Si₂Cl₆ on the Si-terminated (110) surface of Mo₅Si₃ by r2SCAN+rVV10//rev-vdW-DF2 (remark: the same calculation in rev-vdW-DF2 missed its lab check on binding energies) -> ΔG_ads (harmonic approximation, 200 °C, 10 Pa) 0.75 eV, ΔG_ads (harmonic approximation, 300 °C, 10 Pa) 1.00 eV, ΔG_ads (harmonic approximation, 400 °C, 10 Pa) 1.25 eV
BC/Ir(211) by rev-vdW-DF2 -> shortest adsorbate-to-substrate B–Ir bond distance 2.04 Å, shortest adsorbate-to-substrate C–Ir bond distance 1.97 Å, adsorbate B–C bond length 1.52 Å
NbCl₅/fluorinated α-Al₂O₃(0001) (15.3 bridging F nm⁻²), molecular adsorption, coverage 0.73 nm⁻² by rev-vdW-DF2//r2SCAN+rVV10 (remark: not checked against measurements) -> E_ads (negative for stable adsorption) -0.31 eV
the reaction RuI3* → RuI2* + I* on Ru(0001) by harmonic transition-state theory on rev-vdW-DF2 (remark: this method missed its lab check on barriers) -> log10 of the forward rate coefficient in s⁻¹ at 200 °C 10.9, log10 of the forward rate coefficient in s⁻¹ at 300 °C 11.1, log10 of the forward rate coefficient in s⁻¹ at 400 °C 11.3, common logarithm of the rate constant of the back reaction in s⁻¹ per site, at 300 °C and unit coverages 8.8
amorphous Y2Si2O7, reaction Si-O + H2O → Si-OH + H-O of one molecule with one Si-O bond, at one 1.57 Å bond picked for a low transition state, with the attacked Si bonded to 4 O, and the leaving O to 1 Si and 1 Y at an angle of 139° to the bond by r2SCAN+rVV10 (remark: a learned potential made the glass; other bonds change too; includes a lasting rearrangement of the glass) -> zero-point contribution to the precursor-state energy (referenced to the gas-phase molecule and pristine glass) 0.11 eV
gaseous InBr3(CO)⁺, doublet, cation of: tribromo(carbonyl)indium by ωB97X-D3(BJ) -> q_Hirshfeld(In) 0.62 e, least positive bromine partial atomic charge (Hirshfeld) -0.04 e, most positive Br net atomic charge by Hirshfeld partitioning 0.09 e, CO ligand charge (Hirshfeld) 0.24 e, spin population (Hirshfeld) of the indium atom 0.01, minimum Hirshfeld atomic spin population ρ_s(Br) 0.00
homogeneous gas-phase silylation step Rh(CH₂CHCH₂)(CO)₂ + SiH₄ → Rh(SiH₃)(CO)₂ + CH₃CHCH₂ by r2SCAN-D4//ωB97X-D3(BJ) (remark: not checked against measurements) -> Δ_rH(298 K) 66.9 kJ/mol
CaZnSn (space group P6₃/mmc), relaxed using the r2SCAN functional by PBEsol + Boltzmann transport with a constant mean free path (remark: the same calculation in r2SCAN missed its lab check; the mean Hall coefficient's sign depends on the scattering that is assumed; so anisotropic that a polycrystal's value can lie far from the mean) -> ordinary R_H (B ∥ a, B → 0, 295 K) -46.7 ×10⁻¹⁰ m³/C, weak-field ordinary Hall constant at 295 K for a c-axis field (positive if hole-like) -7.19 ×10⁻¹⁰ m³/C, direction-averaged ordinary low-field Hall coefficient R_H at 295 K (negative for electrons) -33.5 ×10⁻¹⁰ m³/C
Mo(N(CH3)2)4 adsorbed on Mo/N-terminated β-Mo2N(001) by optB88-vdW//rev-vdW-DF2 (remark: the same calculation in rev-vdW-DF2 missed its lab check) -> adsorption energy (negative values indicate binding) -4.11 eV, reaction energy to form it from solid molybdenum and gaseous CH₄, NH₃ and H₂ 4.72 eV
gas-phase dissociative electron attachment e⁻ + W(SiMe3)F5 → W(SiMe3)F4⁻ + F by ωB97M-V//ωB97X-D3(BJ) (remark: not checked against measurements) -> thermochemical threshold at 0 K 1.98 eV
gas-phase dissociative ionization e⁻ + Hf(NMe2)(OH) → Hf(NMe2)⁺ + OH + 2 e⁻ by r2SCAN-D4//ωB97X-D3(BJ) (remark: not checked against measurements) -> thermochemical threshold at 0 K 11.29 eV
gallium phosphide (space group F-43m), 1/2[1-10](111) slip, cut between bilayers, i.e. shuffle set by r2SCAN (remark: not checked against measurements) -> unstable stacking-fault energy, relaxed only along the normal 1587 mJ/m², fractional slip displacement at the energy maximum, relaxed only along the plane normal 0.5, maximum restoring stress, relaxation along the plane normal only 13.79 GPa
the reaction CH2CCH* → CHCCH* + H* on Si-terminated IrSi(011) (axes b < a < c) by harmonic transition-state theory on RPBE//rev-vdW-DF2 -> log10 of the forward rate coefficient in s⁻¹ at 200 °C 2.7, log10 of the forward rate coefficient in s⁻¹ at 300 °C 4.6, log10 of the forward rate coefficient in s⁻¹ at 400 °C 5.9, common logarithm of the rate constant of the back reaction in s⁻¹ per site, at 300 °C and unit coverages 6.0
bare (111) surface of Cu₂O, ordered monolayer of the carboxylic acid C13H23F3O2 (R-COOH → RCOO* + H*, R = 12,12,12-trifluorododecyl, H* on a surface anion) by r2SCAN+rVV10 on rev-vdW-DF2 geometries (remark: this kind of calculation missed its lab check; a non-stoichiometric surface may be more stable; at one density or more, protons moved, so the layer isn't quite the equation's product; at one density or more, includes a rearrangement of the surface) -> grafting density that minimizes the energy per molecule (candidates 2.15 and 3.23) 3.23 molecules/nm²
rhombohedral yttrium oxyfluoride, Sn atom occupying an Y lattice site (Sn_{Y}), each chemical potential set to the energy per atom of the pure element by rev-vdW-DF2 with HSE06 band edges (remark: not checked against measurements) -> defect formation energy with E_F halfway between the VBM and CBM 6.86 eV, q minimizing the formation energy E_f(q) at E_F = E_g/2 above the VBM 1 e
Cu substituting for Al at the metastable form of the coincidence interface of RuAl(110) with O-terminated α-quartz SiO2(0001), 1 solute per 1.26 nm², 10:6 surface unit cell match, twist angle 0°, SiO₂ strain 1.1% and -1% by PBEsol (remark: the same calculation in r2SCAN missed its lab check; an idealized interface, with no sites tried inside the SiO2; the partner has distorted; the clean interface may be only metastable; the interface was relaxed in a higher electronic state; the conductor would break within itself first; the fracture surfaces are metastable; the bare oxygen-rich face may have a lower form) -> Δ(2γ_int) per solute atom in the Rice-Wang model, solute on the RuAl fracture surface (negative = embrittling) -0.62 eV
Re-doped 2H-WSe₂ (P63/mmc) with 4.17% of W sites substituted (6.7×10²⁰ cm⁻³), bulk layered crystal, periodic array of neutral dopants, at the undoped r2SCAN+rVV10 lattice, site symmetry mm2, no spin-orbit coupling by TASK on r2SCAN+rVV10 geometries (remark: not checked against measurements; another form is close in energy, and other methods may prefer it) -> percentage contribution of rhenium to the conduction band minimum (CBM) 7.2 %, difference in conduction band edge energy between spin channels (minority minus majority) -0.081 eV
silicon, substitutional Sb impurity (Sb_{Si}) by HSE06 -> shortest Sb–Si bond length, q = +1 2.53 Å, magnitude of the Sb displacement from its lattice site for defect charge +1 0.03 Å
ordered Hf₀.₅Zr₀.₅O₂ (space group P2₁), Ce atom occupying a Zr lattice site (Ce_{Zr}), chemically ordered alloy by DD-RSH-CAM (remark: less sure for a partly filled d or f shell; not checked against measurements) -> E(0/1−) - E_VBM 4.21 eV, E_CBM - E(0/1−) 2.53 eV
monoclinic (P21/c) HfO2 with Yb on 18.8% of the cation sites and compensating vacancies on 4.69% of the O sites, stress-free, one quasi-random Hf26Yb6O61 cell by r2SCAN -> direction-averaged clamped-strain static permittivity 16.7, smallest principal component of the clamped static dielectric tensor 14.8, ε_2^S (static, ε_1^S ≤ ε_2^S ≤ ε_3^S, principal values) 17.2, largest principal static dielectric constant at fixed strain 18.1
CH2NC adsorbed on Sc/Si-terminated ScSi(010) (axes c < a < b) by optB88-vdW//rev-vdW-DF2 (remark: the same calculation in rev-vdW-DF2 missed its lab check) -> formation energy referenced to gas-phase CH₄, NH₃ and H₂ 2.75 eV
adsorbed layer of Zn atoms on Cu(111), periodic surface cell of 0.9 square nanometres by harmonic free energies on optB88-vdW//rev-vdW-DF2 (remark: not checked against measurements; rough, and ignores reactions; a lower bound, as no denser layer was counted) -> equilibrium coverage (200 °C, under 10 Pa of Zn) 17.7 per nm², equilibrium coverage (300 °C, under 10 Pa of Zn) 17.7 per nm²
near-interfacial V_O in an amorphous Al₂O₃/InGa₃Zn₂O₈ bilayer, both layers amorphous, a-InGa₃Zn₂O₈ side, 2.4 Å from interface 1, local coordination 2 Ga + 2 Zn by HSE06 (remark: one site in one model; a metastable level; the glass itself may hold the carrier; includes a wider rearrangement of the stack; not converged with the cell's size; this method missed its lab check; includes rebonding) -> vertical transition level relative to the a-InGa₃Zn₂O₈ valence band maximum, q = +1 → 0 3.68 eV, reorganization energy in the final charge state, q = +1 → 0 1.32 eV, vertical transition level relative to the a-InGa₃Zn₂O₈ valence band maximum, q = 0 → +1 0.69 eV, reorganization energy in the final charge state, q = 0 → +1 1.67 eV, mass-weighted structural difference between the equilibrium geometries in charge states +1 and 0 31.5 amu^½ Å
methylated amorphous SiO2 (a model of SiOCH), with 2.8 Si-CH3 and 1.4 OH per nm², reaction tBuCOOH → C5H10O2(CH3)* (in which the surface's Si-C bond parts, with what it took from the surface in brackets; tBuCOOH = pivalic acid), 1.45 nm² cell by r2SCAN+rVV10 (remark: this method missed its lab check on barriers; one patch of a glass that a learned potential made; the slab may have a lower form) -> transition-state energy relative to the adsorbed state 3.23 eV, TS energy relative to separated reactants 2.32 eV